Calculated properties

## PdLi$_{2}$NaF$_{8}$ [No. 10]
r2SCAN results
average volume of sodium atoms by Bader partitioning: 8.3 Å³
average volume of lithium atoms by Bader partitioning: 3.0 Å³
average volume of palladium atoms by Bader partitioning: 10.3 Å³
average volume of fluorine atoms by Bader partitioning: 14.4 Å³